First-principles data

Calculations on [Pt(C₃H₄N₂)₂(H₂O)₂]²⁺ dissolved in water (square planar, singlet, ligand bound by 2 ring N, protonated at ring N ×2; ligand, in any protonation state: pyrazole) with ωB97M-V/SMD//B3LYP-D4 with no outer waters yield a Wiberg bond order from Pt to the ligand's ring N of 0.51 and a Wiberg bond order from Pt to water of 0.30.